Calculated properties

Compound  Case  Method  Remark  Result
α-cristobalite SiO<sub>2</sub>(101) with 4.9 Q3 silanols (single Si-OH) per nm²  reaction O-SiMe3* + HfCl4 → O-HfCl3* + SiMe3Cl (inhibitor's displacement; following O-H* + SiMe3(NMe2) → O-SiMe3* + HNMe2; the grafted Si is bonded to one O of the surface), 1.63 nm² slab cell  transition-state theory on rev-vdW-DF2//r²SCAN+rVV10  not checked against measurements  log10(rate/s⁻¹) per free site from the gas at 1 Torr, 100 °C -15.8; log10(rate/s⁻¹) per free site from the gas at 1 Torr, 200 °C -12.7; log10(rate/s⁻¹) per free site from the gas at 1 Torr, 300 °C -10.6; log10(rate/s⁻¹) per free site from the gas at 1 Torr, 400 °C -9.1; log10 k (s⁻¹) for barrier crossing from the adsorbed state, 100 °C -14.4; log10 k (s⁻¹) for barrier crossing from the adsorbed state, 200 °C -9.0
dimerized Si(100)-(2×1) with one terminal Si-H bond per dimer atom  etch step (*Si)2(*SiH)Si(OCH3) + H2O(g) → (*Si)2Si(OCH3)(OH) + *SiH2 (H2O breaking the Si-Si dimer bond), periodic slab with a lateral area of 1.18 nm²  transition-state theory on RPBE//r²SCAN+rVV10  r2SCAN+rVV10 missed its lab check on barriers  log10(r/s⁻¹) for barrier crossing per vacant site from the gas at 1 Torr and 25 °C -24.4; log10(r/s⁻¹) for barrier crossing per vacant site from the gas at 1 Torr and 250 °C -12.9; log10(r/s⁻¹) for barrier crossing per vacant site from the gas at 1 Torr and 600 °C -6.6
H-covered Si(001)-2×1  reaction SnCl4(g) + H* → SnCl3* + HCl(g) (exchange with a surface group; the two bonds swap partners) at a surface Ge atom next to Ge, 2.36 nm² cell  transition-state theory on rev-vdW-DF2//r²SCAN+rVV10  not checked against measurements; other bonds change too  log10(rate/s⁻¹) per free site from the gas at 1 Torr, 400 °C -2.5; log10(rate/s⁻¹) per free site from the gas at 1 Torr, 600 °C -1.4; log10(rate/s⁻¹) per free site from the gas at 1 Torr, 800 °C -0.7; log10(rate/s⁻¹) per free site from the gas at 1 Torr, 1000 °C -0.1; log10 k (s⁻¹) for barrier crossing from the adsorbed state, 400 °C 6.4; log10 k (s⁻¹) for barrier crossing from the adsorbed state, 600 °C 7.9